{"compound": "orthorhombic Ta4SiB5", "space_group": "Cmcm, no. 63", "method": "r2SCAN", "bulk modulus [GPa]": 286}
{"compound": "rhombohedral Zr3N4", "space_group": "R-3m, no. 166", "method": "PBEsol", "bulk modulus [GPa]": 216, "experiment": "Zr3N4 (cubic (c-Zr3N4), I-43d): bulk modulus = 219 GPa"}